Relaxed structures from a DFT study of In on Au's site at the 1/2⟨110⟩ 60° dislocation in Au (Fm-3m)

They can include metastable forms and reference structures, such as a clean host or a free molecule. Learned potentials proposed many of the starting structures, and made any amorphous part.

The defect in the dipole's cell (Au629In), relaxed in PBEsol with the first 426 atoms held:
630
Lattice="43.9403 0 -0.7218 1.2405 28.2963 0.7132 0 0 8.6613" pbc="T T T"
Au 30.898 0.944 -0.379
Au 36.045 0.956 -0.277
Au 27.482 3.318 -0.309
Au 32.586 3.256 -0.284
Au 22.343 3.484 -0.265
Au 42.462 10.467 -0.264
Au 44.093 12.923 -0.321
Au 37.706 3.279 -0.156
Au 29.203 5.614 -0.243
Au 34.266 5.583 -0.192
Au 24.117 5.735 -0.234
Au 30.933 7.942 -0.177
Au 25.957 8.037 -0.189
Au 40.888 8.031 -0.162
Au 37.557 10.347 -0.157
Au 39.202 12.779 -0.186
Au 40.848 15.215 -0.201
Au 42.473 17.647 -0.219
Au 41.219 1.049 -0.068
Au 39.33 5.637 -0.109
Au 35.922 7.942 -0.146
Au 32.637 10.303 -0.128
Au 27.719 10.375 -0.126
Au 29.42 12.727 -0.066
Au 34.316 12.698 -0.105
Au 35.974 15.122 -0.09
Au 37.597 17.567 -0.061
Au 42.842 3.41 -0.025
Au 31.095 15.093 -0.016
Au 32.749 17.485 0.031
Au 39.181 20.022 -0.03
Au 34.386 19.933 0.081
Au 32.21 22.332 0.143
Au 37.485 22.38 0.122
Au 33.931 24.628 0.185
Au 3.418 10.666 0.269
Au 39.146 24.696 0.317
Au 30.442 26.945 0.264
Au 35.608 26.94 0.29
Au 1.867 8.208 0.388
Au 1.799 15.387 0.369
Au 40.818 26.998 0.543
Au 42.774 22.468 0.58
Au 0.494 5.775 0.713
Au 44.384 24.811 0.692
Au 2.457 1.239 0.805
Au 4.097 3.591 0.917
Au 33.466 0.942 1.093
Au 28.332 0.979 1.065
Au 7.662 1.351 1.085
Au 30.035 3.273 1.136
Au 35.143 3.259 1.212
Au 24.919 3.391 1.15
Au 19.751 3.582 1.217
Au 31.735 5.588 1.218
Au 26.666 5.664 1.198
Au 21.545 5.822 1.233
Au 5.761 5.899 1.224
Au 43.357 8.107 1.224
Au 40.011 10.398 1.245
Au 41.647 12.837 1.196
Au 43.294 15.285 1.17
Au 38.634 0.983 1.28
Au 9.334 3.659 1.262
Au 14.542 3.7 1.284
Au 36.798 5.597 1.295
Au 16.305 5.97 1.303
Au 33.429 7.931 1.283
Au 28.44 7.978 1.257
Au 38.409 7.977 1.301
Au 23.492 8.119 1.263
Au 18.646 8.322 1.307
Au 30.175 10.324 1.317
Au 35.1 10.313 1.308
Au 36.76 12.731 1.304
Au 38.409 15.168 1.304
Au 40.026 17.601 1.315
Au 41.597 20.023 1.274
Au 43.805 1.14 1.448
Au 40.27 3.332 1.357
Au 41.872 5.698 1.374
Au 11.007 5.981 1.366
Au 9.122 8.33 1.445
Au 13.89 8.419 1.369
Au 31.869 12.694 1.362
Au 33.537 15.089 1.395
Au 35.174 17.517 1.433
Au 10.721 10.801 1.496
Au 36.775 19.988 1.486
Au 4.005 22.616 1.545
Au 2.067 27.171 1.468
Au 5.866 10.718 1.619
Au 7.485 13.149 1.627
Au 9.132 15.587 1.625
Au 32.012 19.907 1.557
Au 7.477 20.34 1.625
Au 34.857 22.341 1.558
Au 31.326 24.63 1.641
Au 5.604 24.982 1.56
Au 7.237 27.334 1.633
Au 4.296 8.295 1.67
Au 4.246 15.476 1.737
Au 5.88 17.917 1.686
Au 2.531 20.204 1.712
Au 40.108 22.419 1.679
Au 36.535 24.66 1.654
Au 33.023 26.926 1.703
Au 0.971 10.565 1.813
Au 2.598 13.026 1.765
Au 0.98 17.745 1.847
Au 38.207 26.967 1.826
Au 41.772 24.726 1.986
Au 43.414 27.073 2.108
Au 1.488 3.501 2.22
Au 3.093 5.848 2.314
Au 5.052 1.319 2.366
Au 30.898 0.944 2.508
Au 36.045 0.956 2.61
Au 10.262 1.38 2.627
Au 27.482 3.318 2.578
Au 32.586 3.256 2.603
Au 22.343 3.484 2.622
Au 6.723 3.623 2.591
Au 29.203 5.614 2.644
Au 42.462 10.467 2.623
Au 44.093 12.923 2.566
Au 44.024 20.101 2.555
Au 37.706 3.279 2.731
Au 11.938 3.695 2.737
Au 17.148 3.66 2.698
Au 34.266 5.583 2.695
Au 24.117 5.735 2.653
Au 18.942 5.908 2.709
Au 30.933 7.942 2.711
Au 35.922 7.942 2.741
Au 25.957 8.037 2.698
Au 40.888 8.031 2.725
Au 21.054 8.219 2.725
Au 37.557 10.347 2.73
Au 39.202 12.779 2.701
Au 40.848 15.215 2.687
Au 42.473 17.647 2.668
Au 41.219 1.049 2.819
Au 39.33 5.637 2.779
Au 8.383 5.939 2.796
Au 13.651 5.997 2.784
Au 11.514 8.386 2.846
Au 16.263 8.397 2.781
Au 32.637 10.303 2.759
Au 27.719 10.375 2.761
Au 29.42 12.727 2.821
Au 34.316 12.698 2.782
Au 35.974 15.122 2.797
Au 37.597 17.567 2.826
Au 42.842 3.41 2.863
Au 13.146 10.839 2.897
Au 31.095 15.093 2.871
Au 32.749 17.485 2.918
Au 39.181 20.022 2.857
Au 1.439 22.538 2.922
Au 3.031 24.902 2.941
Au 6.713 8.3 2.967
Au 8.297 10.752 2.992
Au 9.92 13.196 3.019
Au 34.386 19.933 2.969
Au 32.21 22.332 3.03
Au 37.485 22.38 3.009
Au 6.548 22.679 3.028
Au 4.653 27.264 2.984
Au 5.044 13.1 3.134
Au 6.69 15.538 3.118
Au 8.333 17.971 3.086
Au 4.998 20.283 3.091
Au 33.931 24.628 3.072
Au 8.168 25.039 3.072
Au 3.418 10.666 3.156
Au 3.428 17.845 3.199
Au 39.146 24.696 3.204
Au 30.442 26.945 3.151
Au 35.608 26.94 3.177
Au 9.827 27.364 3.191
Au 1.867 8.208 3.275
Au 1.799 15.387 3.256
Au 40.818 26.998 3.43
Au 42.774 22.468 3.467
Au 0.494 5.775 3.6
Au 44.384 24.811 3.579
Au 2.457 1.239 3.692
Au 4.097 3.591 3.804
Au 33.466 0.942 3.98
Au 28.332 0.979 3.952
Au 7.662 1.351 3.972
Au 30.035 3.273 4.023
Au 24.919 3.391 4.037
Au 35.143 3.259 4.099
Au 19.751 3.582 4.104
Au 9.334 3.659 4.149
Au 31.735 5.588 4.105
Au 26.666 5.664 4.085
Au 21.545 5.822 4.12
Au 5.761 5.899 4.111
Au 28.44 7.978 4.144
Au 43.357 8.107 4.111
Au 40.011 10.398 4.132
Au 41.647 12.837 4.083
Au 43.294 15.285 4.057
Au 38.634 0.983 4.167
Au 40.27 3.332 4.244
Au 14.542 3.7 4.171
Au 36.798 5.597 4.182
Au 16.305 5.97 4.191
Au 33.429 7.931 4.17
Au 38.409 7.977 4.188
Au 23.492 8.119 4.15
Au 18.646 8.322 4.194
Au 30.175 10.324 4.204
Au 35.1 10.313 4.195
Au 31.869 12.694 4.249
Au 36.76 12.731 4.191
Au 38.409 15.168 4.191
Au 40.026 17.601 4.202
Au 41.597 20.023 4.161
Au 43.805 1.14 4.335
Au 41.872 5.698 4.261
Au 11.007 5.981 4.253
Au 9.122 8.33 4.332
Au 13.89 8.419 4.257
Au 33.537 15.089 4.282
Au 35.174 17.517 4.32
Au 10.721 10.801 4.383
Au 32.012 19.907 4.444
Au 36.775 19.988 4.373
Au 34.857 22.341 4.445
Au 4.005 22.616 4.433
Au 5.604 24.982 4.447
Au 2.067 27.171 4.355
Au 5.866 10.718 4.506
Au 7.485 13.149 4.514
Au 9.132 15.587 4.512
Au 7.477 20.34 4.512
Au 31.326 24.63 4.528
Au 36.535 24.66 4.541
Au 7.237 27.334 4.52
Au 4.296 8.295 4.557
Au 4.246 15.476 4.624
Au 5.88 17.917 4.573
Au 2.531 20.204 4.599
Au 40.108 22.419 4.566
Au 33.023 26.926 4.59
Au 0.971 10.565 4.7
Au 2.598 13.026 4.652
Au 0.98 17.745 4.734
Au 38.207 26.968 4.713
Au 41.772 24.726 4.873
Au 43.414 27.073 4.996
Au 1.488 3.501 5.107
Au 3.093 5.848 5.201
Au 5.052 1.319 5.253
Au 30.898 0.944 5.395
Au 44.024 20.101 5.442
Au 36.045 0.956 5.497
Au 10.262 1.38 5.514
Au 27.482 3.318 5.465
Au 32.586 3.256 5.49
Au 22.343 3.484 5.51
Au 6.723 3.623 5.478
Au 29.203 5.614 5.531
Au 24.117 5.735 5.54
Au 42.462 10.467 5.51
Au 44.093 12.923 5.453
Au 37.706 3.279 5.618
Au 11.938 3.695 5.624
Au 17.148 3.66 5.586
Au 34.266 5.583 5.582
Au 18.942 5.908 5.596
Au 30.933 7.942 5.598
Au 35.922 7.942 5.628
Au 25.957 8.037 5.586
Au 40.888 8.031 5.612
Au 21.054 8.219 5.612
Au 32.637 10.303 5.647
Au 37.557 10.347 5.617
Au 27.719 10.375 5.648
Au 39.202 12.779 5.588
Au 40.848 15.215 5.574
Au 42.473 17.647 5.555
Au 41.219 1.049 5.706
Au 39.33 5.637 5.666
Au 8.383 5.94 5.683
Au 13.651 5.997 5.671
Au 11.514 8.386 5.733
Au 16.263 8.397 5.668
Au 29.42 12.727 5.709
Au 34.316 12.698 5.669
Au 35.974 15.122 5.685
Au 37.597 17.567 5.713
Au 39.181 20.022 5.744
Au 42.842 3.41 5.75
Au 13.145 10.839 5.784
Au 31.095 15.093 5.758
Au 32.749 17.485 5.805
Au 1.439 22.538 5.809
Au 3.031 24.902 5.828
Au 6.713 8.3 5.855
Au 8.297 10.752 5.879
Au 9.92 13.196 5.906
Au 34.386 19.933 5.856
Au 32.21 22.332 5.917
Au 37.485 22.38 5.896
Au 6.548 22.679 5.916
Au 4.653 27.264 5.871
Au 3.418 10.666 6.043
Au 5.044 13.1 6.021
Au 6.69 15.538 6.005
Au 8.333 17.971 5.973
Au 4.998 20.283 5.978
Au 33.931 24.628 5.959
Au 8.168 25.039 5.959
Au 30.442 26.945 6.038
Au 1.799 15.387 6.143
Au 3.428 17.845 6.086
Au 39.146 24.696 6.091
Au 35.608 26.94 6.064
Au 9.827 27.364 6.078
Au 1.867 8.208 6.162
Au 40.818 26.998 6.317
Au 42.774 22.468 6.354
Au 0.494 5.775 6.487
Au 44.384 24.811 6.466
Au 2.457 1.239 6.579
Au 4.097 3.591 6.692
Au 28.332 0.979 6.839
Au 33.466 0.942 6.867
Au 7.662 1.351 6.859
Au 30.035 3.273 6.91
Au 24.919 3.391 6.925
Au 43.294 15.285 6.944
Au 35.143 3.259 6.987
Au 19.751 3.582 6.991
Au 9.334 3.659 7.037
Au 31.735 5.588 6.992
Au 26.666 5.664 6.973
Au 21.545 5.822 7.007
Au 5.761 5.899 6.998
Au 28.44 7.978 7.031
Au 23.492 8.119 7.038
Au 43.357 8.107 6.999
Au 40.011 10.398 7.019
Au 41.647 12.837 6.971
Au 41.597 20.023 7.048
Au 38.634 0.983 7.053
Au 40.27 3.332 7.131
Au 14.542 3.7 7.058
Au 36.798 5.597 7.069
Au 41.872 5.698 7.149
Au 11.007 5.981 7.14
Au 16.305 5.97 7.078
Au 33.429 7.931 7.057
Au 38.409 7.977 7.075
Au 18.646 8.322 7.081
Au 13.89 8.419 7.144
Au 30.175 10.324 7.091
Au 35.1 10.313 7.083
Au 31.869 12.694 7.136
Au 36.76 12.731 7.079
Au 38.409 15.168 7.079
Au 40.026 17.601 7.09
Au 43.805 1.14 7.223
Au 9.122 8.33 7.219
Au 33.537 15.089 7.17
Au 35.174 17.517 7.208
Au 2.067 27.171 7.242
Au 10.721 10.801 7.27
Au 32.012 19.907 7.332
Au 36.775 19.988 7.26
Au 34.857 22.341 7.333
Au 4.005 22.616 7.32
Au 5.604 24.982 7.334
Au 4.296 8.295 7.444
Au 5.866 10.718 7.393
Au 7.485 13.149 7.402
Au 9.132 15.587 7.399
Au 7.477 20.34 7.399
Au 31.326 24.63 7.415
Au 36.535 24.66 7.429
Au 7.237 27.334 7.407
Au 2.598 13.026 7.539
Au 4.246 15.476 7.511
Au 5.88 17.917 7.461
Au 2.531 20.204 7.486
Au 40.108 22.419 7.454
Au 33.023 26.926 7.478
Au 0.971 10.565 7.586
Au 0.98 17.745 7.621
Au 38.207 26.967 7.601
Au 41.772 24.726 7.76
Au 43.414 27.073 7.883
Au 1.488 3.502 7.994
Au 5.052 1.319 8.14
Au 3.093 5.848 8.088
Au 44.024 20.101 8.33
Au 10.262 1.38 8.401
Au 6.723 3.623 8.365
Au 11.938 3.695 8.511
Au 17.148 3.66 8.472
Au 18.942 5.908 8.483
Au 21.054 8.219 8.499
Au 8.383 5.939 8.569
Au 13.651 5.997 8.558
Au 11.514 8.386 8.62
Au 16.263 8.397 8.555
Au 6.713 8.3 8.741
Au 13.146 10.839 8.671
Au 1.439 22.538 8.695
Au 3.031 24.902 8.715
Au 8.297 10.752 8.766
Au 9.92 13.196 8.793
Au 6.548 22.679 8.802
Au 8.168 25.039 8.846
Au 4.653 27.264 8.757
Au 5.044 13.1 8.908
Au 6.69 15.538 8.892
Au 8.333 17.971 8.86
Au 4.998 20.283 8.865
Au 3.428 17.845 8.973
Au 9.827 27.364 8.965
Au 25.765 1.051 -0.357
Au 20.6 1.249 -0.286
Au 24.542 12.892 -0.036
Au 26.216 15.231 0.034
Au 21.354 15.444 0.073
Au 27.899 17.572 0.098
Au 23.058 17.784 0.143
Au 29.64 19.94 0.146
Au 24.85 20.131 0.201
In 19.928 20.301 0.223
Au 26.929 22.436 0.219
Au 28.721 24.68 0.23
Au 21.77 22.622 0.274
Au 23.538 24.871 0.303
Au 18.391 25.029 0.347
Au 25.278 27.104 0.326
Au 20.11 27.3 0.398
Au 23.184 1.144 1.119
Au 18.012 1.337 1.194
Au 12.846 1.402 1.218
Au 25.275 10.453 1.323
Au 20.419 10.666 1.357
Au 15.572 10.83 1.417
Au 26.977 12.796 1.392
Au 22.11 13.002 1.425
Au 12.356 13.234 1.534
Au 17.238 13.194 1.472
Au 28.653 15.141 1.454
Au 23.786 15.338 1.499
Au 18.916 15.537 1.532
Au 30.323 17.502 1.511
Au 14.021 15.634 1.565
Au 25.479 17.679 1.568
Au 20.622 17.874 1.604
Au 10.787 18.008 1.619
Au 15.708 18.007 1.608
Au 27.258 20.023 1.62
Au 12.45 20.395 1.64
Au 29.558 22.366 1.626
Au 9.079 22.724 1.625
Au 22.407 20.223 1.667
Au 17.428 20.361 1.67
Au 24.332 22.525 1.693
Au 14.139 22.742 1.706
Au 19.207 22.685 1.729
Au 26.122 24.764 1.712
Au 10.73 25.065 1.706
Au 27.859 27.007 1.735
Au 20.953 24.958 1.777
Au 15.838 25.064 1.788
Au 22.689 27.204 1.808
Au 12.406 27.383 1.827
Au 17.538 27.363 1.86
Au 25.763 1.049 2.53
Au 20.599 1.248 2.602
Au 15.427 1.392 2.659
Au 22.843 10.554 2.779
Au 17.996 10.769 2.828
Au 24.542 12.892 2.85
Au 19.677 13.108 2.89
Au 14.798 13.238 2.943
Au 26.217 15.23 2.921
Au 21.357 15.439 2.964
Au 11.575 15.623 3.033
Au 16.471 15.608 2.99
Au 27.9 17.572 2.985
Au 23.057 17.785 3.033
Au 29.643 19.94 3.032
Au 13.248 18.023 3.053
Au 18.168 17.961 3.052
Au 24.852 20.129 3.09
Au 19.927 20.302 3.115
Au 9.958 20.379 3.068
Au 14.937 20.39 3.105
Au 26.927 22.435 3.105
Au 11.609 22.743 3.113
Au 28.72 24.679 3.118
Au 21.761 22.612 3.165
Au 16.668 22.726 3.169
Au 23.528 24.863 3.19
Au 18.387 25.032 3.238
Au 13.287 25.072 3.206
Au 25.273 27.1 3.213
Au 20.11 27.297 3.285
Au 14.972 27.389 3.301
Au 23.184 1.143 4.005
Au 18.013 1.337 4.081
Au 12.846 1.402 4.105
Au 25.275 10.452 4.21
Au 20.419 10.667 4.244
Au 15.572 10.831 4.304
Au 26.978 12.795 4.279
Au 22.113 12.996 4.313
Au 28.653 15.142 4.341
Au 12.356 13.234 4.42
Au 17.239 13.197 4.359
Au 23.788 15.338 4.386
Au 18.918 15.543 4.418
Au 30.323 17.503 4.398
Au 14.023 15.635 4.451
Au 25.48 17.677 4.454
Au 20.622 17.885 4.487
Au 10.788 18.008 4.505
Au 15.711 18.011 4.494
Au 27.264 20.023 4.506
Au 22.404 20.222 4.548
Au 12.443 20.395 4.527
Au 29.556 22.366 4.513
Au 9.078 22.724 4.512
Au 17.438 20.363 4.554
Au 24.329 22.522 4.58
Au 14.138 22.743 4.593
Au 19.205 22.682 4.613
Au 26.117 24.763 4.598
Au 10.73 25.065 4.593
Au 27.859 27.007 4.622
Au 20.949 24.956 4.664
Au 15.836 25.065 4.675
Au 22.688 27.202 4.695
Au 12.406 27.383 4.714
Au 17.535 27.368 4.747
Au 25.763 1.049 5.417
Au 20.599 1.248 5.488
Au 15.427 1.392 5.549
Au 22.844 10.553 5.668
Au 17.997 10.769 5.714
Au 24.543 12.891 5.738
Au 19.677 13.11 5.778
Au 14.797 13.238 5.83
Au 26.218 15.23 5.809
Au 21.357 15.442 5.844
Au 11.575 15.624 5.92
Au 16.471 15.608 5.877
Au 27.9 17.572 5.872
Au 23.057 17.787 5.917
Au 13.248 18.023 5.939
Au 18.169 17.96 5.932
Au 29.643 19.941 5.922
Au 24.853 20.128 5.97
Au 19.932 20.305 5.998
Au 9.959 20.379 5.957
Au 14.938 20.39 5.984
Au 26.926 22.435 5.993
Au 21.761 22.611 6.044
Au 11.609 22.743 6
Au 28.72 24.679 6.004
Au 16.667 22.726 6.054
Au 23.527 24.863 6.077
Au 18.386 25.032 6.119
Au 13.287 25.071 6.094
Au 25.273 27.099 6.1
Au 20.109 27.298 6.173
Au 14.972 27.388 6.188
Au 23.184 1.144 6.892
Au 18.012 1.337 6.968
Au 12.846 1.402 6.992
Au 25.276 10.453 7.098
Au 20.419 10.666 7.131
Au 15.572 10.83 7.19
Au 26.977 12.796 7.166
Au 22.11 13.002 7.2
Au 17.238 13.194 7.245
Au 28.654 15.142 7.229
Au 12.356 13.234 7.307
Au 23.786 15.338 7.272
Au 18.915 15.539 7.306
Au 14.021 15.634 7.338
Au 30.323 17.502 7.285
Au 25.479 17.679 7.341
Au 20.622 17.874 7.369
Au 10.787 18.008 7.393
Au 15.709 18.007 7.381
Au 27.258 20.023 7.393
Au 22.413 20.226 7.433
Au 12.45 20.395 7.415
Au 17.43 20.358 7.435
Au 29.557 22.366 7.4
Au 9.079 22.724 7.4
Au 24.33 22.525 7.466
Au 14.139 22.741 7.48
Au 19.206 22.686 7.497
Au 26.12 24.764 7.485
Au 10.73 25.064 7.48
Au 27.859 27.007 7.508
Au 20.954 24.96 7.551
Au 15.837 25.064 7.562
Au 22.689 27.205 7.582
Au 12.406 27.383 7.601
Au 17.538 27.362 7.634
Au 15.427 1.39 8.435
Au 22.843 10.555 8.554
Au 17.996 10.768 8.602
Au 19.677 13.107 8.664
Au 14.794 13.234 8.717
Au 11.574 15.623 8.807
Au 16.466 15.6 8.764
Au 13.246 18.021 8.826
Au 18.164 17.951 8.825
Au 9.96 20.379 8.844
Au 14.942 20.387 8.875
Au 11.609 22.743 8.887
Au 16.666 22.728 8.943
Au 13.288 25.071 8.98
Au 14.973 27.388 9.075

The defect in the perfect supercell (Au242In), relaxed in PBEsol with the first 39 atoms held:
243
Lattice="22.5026 0 1.4436 12.5015 21.2157 1.4436 0 0 8.6613" pbc="T T T"
Au 7.501 7.072 1.444
Au 9.168 9.429 1.444
Au 8.334 4.715 2.887
Au 10.001 7.072 2.887
Au 6.667 9.429 2.887
Au 11.668 9.429 2.887
Au 18.336 11.787 2.887
Au 23.336 11.787 2.887
Au 20.002 14.144 2.887
Au 21.669 16.501 2.887
Au 7.501 7.072 4.331
Au 9.168 9.429 4.331
Au 20.836 11.787 4.331
Au 25.836 11.787 4.331
Au 22.503 14.144 4.331
Au 8.334 4.715 5.774
Au 10.001 7.072 5.774
Au 6.667 9.429 5.774
Au 11.668 9.429 5.774
Au 18.336 11.787 5.774
Au 23.336 11.787 5.774
Au 20.002 14.144 5.774
Au 21.669 16.501 5.774
Au 7.501 7.072 7.218
Au 9.168 9.429 7.218
Au 20.836 11.787 7.218
Au 25.836 11.787 7.218
Au 22.503 14.144 7.218
Au 8.334 4.715 8.661
Au 10.001 7.072 8.661
Au 6.667 9.429 8.661
Au 11.668 9.429 8.661
Au 18.336 11.787 8.661
Au 23.336 11.787 8.661
Au 20.002 14.144 8.661
Au 21.669 16.501 8.661
Au 20.836 11.787 10.105
Au 25.836 11.787 10.105
Au 22.503 14.144 10.105
Au 2.515 -0.002 1.447
Au 7.504 0.001 1.441
Au 12.496 0 1.444
Au 17.487 0.004 1.449
Au 4.17 2.358 1.443
Au 9.166 2.359 1.444
Au 14.162 2.359 1.443
Au 19.164 2.372 1.445
Au 5.834 4.716 1.444
Au 10.833 4.716 1.443
Au 15.832 4.721 1.442
Au 12.501 7.073 1.443
Au 17.502 7.079 1.442
Au 14.169 9.429 1.442
Au 10.834 11.783 1.444
Au 15.836 11.788 1.442
Au 12.501 14.138 1.443
Au 14.171 16.497 1.443
Au 12.518 21.213 1.447
Au 5.014 0 2.886
Au 9.997 0 2.886
Au 14.986 0.003 2.892
Au 20.004 -0.001 2.888
Au 1.67 2.354 2.885
Au 6.667 2.359 2.887
Au 11.663 2.359 2.888
Au 16.66 2.366 2.886
Au 21.671 2.361 2.889
Au 3.332 4.715 2.886
Au 13.332 4.716 2.886
Au 18.329 4.73 2.888
Au 23.336 4.715 2.885
Au 5 7.072 2.887
Au 15 7.076 2.886
Au 20.003 7.078 2.885
Au 25.004 7.073 2.886
Au 16.668 9.434 2.885
Au 21.671 9.431 2.887
Au 26.671 9.431 2.887
Au 8.333 11.786 2.888
Au 13.336 11.783 2.885
Au 28.336 11.787 2.888
Au 10.001 14.138 2.888
Au 15.004 14.142 2.886
Au 25.003 14.144 2.888
Au 30.002 14.142 2.888
Au 11.674 16.486 2.891
Au 16.671 16.501 2.886
Au 26.668 16.501 2.888
Au 31.67 16.493 2.888
Au 33.342 18.843 2.892
Au 13.344 18.851 2.886
Au 18.34 18.858 2.887
Au 23.335 18.858 2.887
Au 28.332 18.857 2.889
Au 2.515 -0.002 4.325
Au 7.504 0 4.332
Au 12.487 0.001 4.331
Au 17.494 0.007 4.33
Au 4.169 2.359 4.33
Au 9.165 2.358 4.331
Au 14.161 2.361 4.33
Au 19.161 2.366 4.327
Au 5.834 4.716 4.33
Au 10.833 4.715 4.33
Au 15.83 4.721 4.329
Au 20.832 4.719 4.328
Au 12.5 7.072 4.33
Au 17.498 7.085 4.33
Au 22.503 7.072 4.329
Au 14.167 9.43 4.33
Au 19.17 9.432 4.33
Au 24.17 9.429 4.33
Au 10.834 11.784 4.331
Au 15.836 11.786 4.33
Au 12.505 14.131 4.33
Au 17.503 14.144 4.33
Au 27.503 14.145 4.332
Au 14.173 16.496 4.33
Au 19.17 16.501 4.33
Au 24.169 16.501 4.331
Au 29.171 16.502 4.332
Au 15.842 18.856 4.33
Au 20.838 18.858 4.33
Au 25.834 18.859 4.331
Au 30.835 18.855 4.336
Au 12.509 21.209 4.329
Au 0.015 -0.001 5.766
Au 5.005 0.001 5.774
Au 9.998 0 5.777
Au 14.987 0.003 5.77
Au 20 0.002 5.768
Au 1.671 2.361 5.772
Au 6.668 2.359 5.774
Au 11.663 2.358 5.774
Au 16.66 2.366 5.772
Au 21.671 2.362 5.767
Au 3.335 4.717 5.773
Au 13.332 4.715 5.774
Au 18.33 4.73 5.769
Au 23.335 4.715 5.772
Au 5.001 7.073 5.774
Au 14.999 7.075 5.774
Au 20.003 7.078 5.773
Au 25.003 7.073 5.773
Au 16.668 9.434 5.775
Au 21.671 9.431 5.773
Au 26.67 9.43 5.774
Au 8.333 11.785 5.774
Au 13.336 11.783 5.776
Au 28.336 11.788 5.775
Au 10.001 14.139 5.775
Au 15.003 14.141 5.774
Au 25.003 14.145 5.775
Au 30.003 14.145 5.776
Au 11.674 16.487 5.772
Au 16.671 16.501 5.774
Au 26.672 16.503 5.775
Au 31.674 16.498 5.776
Au 13.343 18.851 5.773
Au 18.34 18.858 5.774
Au 23.336 18.858 5.774
Au 28.333 18.863 5.775
Au 33.345 18.851 5.774
Au 2.509 0.002 7.216
Au 7.5 0.001 7.219
Au 12.498 0 7.218
Au 17.485 0.004 7.212
Au 4.171 2.36 7.217
Au 9.166 2.358 7.218
Au 14.162 2.358 7.217
Au 19.164 2.373 7.21
Au 5.835 4.717 7.217
Au 10.833 4.715 7.218
Au 15.832 4.72 7.216
Au 20.836 4.723 7.215
Au 12.5 7.072 7.217
Au 17.502 7.079 7.217
Au 22.504 7.075 7.216
Au 14.168 9.429 7.218
Au 19.17 9.433 7.217
Au 24.17 9.43 7.217
Au 10.834 11.783 7.218
Au 15.835 11.788 7.218
Au 12.502 14.138 7.218
Au 17.503 14.144 7.218
Au 27.503 14.144 7.219
Au 14.171 16.497 7.217
Au 19.17 16.501 7.218
Au 24.169 16.501 7.217
Au 29.17 16.503 7.219
Au 15.841 18.858 7.217
Au 20.837 18.858 7.217
Au 25.832 18.859 7.218
Au 30.835 18.857 7.214
Au 5.004 0.002 8.661
Au 10.001 0 8.661
Au 14.993 0 8.662
In 20.002 0.001 8.659
Au 1.672 2.359 8.661
Au 6.668 2.36 8.661
Au 11.664 2.359 8.662
Au 16.66 2.366 8.659
Au 21.677 2.369 8.659
Au 3.335 4.716 8.661
Au 13.333 4.716 8.66
Au 18.334 4.725 8.659
Au 23.343 4.725 8.659
Au 5.001 7.073 8.661
Au 15.001 7.074 8.66
Au 20.004 7.08 8.66
Au 25.007 7.078 8.661
Au 16.669 9.432 8.66
Au 21.671 9.432 8.661
Au 26.672 9.432 8.661
Au 8.333 11.784 8.662
Au 13.335 11.784 8.662
Au 28.337 11.787 8.661
Au 9.999 14.136 8.662
Au 15.002 14.143 8.661
Au 25.002 14.145 8.661
Au 30.002 14.142 8.662
Au 11.669 16.492 8.661
Au 16.67 16.501 8.661
Au 26.668 16.502 8.661
Au 31.669 16.495 8.662
Au 33.342 18.846 8.656
Au 13.343 18.852 8.661
Au 18.339 18.858 8.661
Au 23.334 18.857 8.662
Au 28.331 18.858 8.661
Au 20.837 4.723 10.103
Au 22.504 7.075 10.104
Au 19.169 9.433 10.104
Au 24.171 9.431 10.105
Au 17.503 14.144 10.104
Au 27.5 14.141 10.105
Au 19.17 16.501 10.104
Au 24.168 16.5 10.105
Au 29.164 16.493 10.106
Au 30.829 18.849 10.106
Au 15.841 18.858 10.104
Au 20.836 18.858 10.104
Au 25.832 18.857 10.105
